formula  symmetry  system  method  V/N [A^3/atom]
Sn₃Si₄Ge₇  R3m, rhombohedral  R3m ordered phase, 14% dissimilar pairs  GFN1-xTB (tight binding)  25.2